Computed values

PBE gives a two-dimensional crystal of HfZrNbSe6 (ε_biax = +0.75% in plane) an E_vac − EF of 5.13 eV. HSE06@PBE gives beta-Y2Si2O7 a calculated band-gap energy of 6.64 eV. PBE gives InGaAsSb (R3m) (+3.6% biaxial strain in the (0001) plane) a density of electronic states g(E) within roughly 0.2 eV on either side of the Fermi level of 0.116 states/eV per atom, a strain energy Es of 19.49 meV per atom and an average in-plane stress (σxx + σyy)/2 (tensile > 0) of 2.733 GPa. PBE predicts that ScInSi2O7 (C2) (remark: without LO-TO splitting) has a highest phonon wavenumber at q = 0 (without LO–TO splitting) of 1100 cm-1. Experiment gives InP (F-43m) a bulk modulus of 72.5 GPa. GFN1-xTB (tight binding) predicts that zinc-blende InP (F-43m) has a bulk modulus of 68 GPa. PBE gives HfWZr2S8 (C2/m) a density of electronic states g(E) within roughly 0.4 eV on either side of the Fermi level of 0.375 states/eV per atom. PBEsol gives cubic SrF2 (Fm-3m) a calculated direct band gap of 6.993 eV. PBE+U gives NiSb2O4 (P42/mbc) a largest local magnetic moment (spin contribution) of 1.790 Bohr magnetons.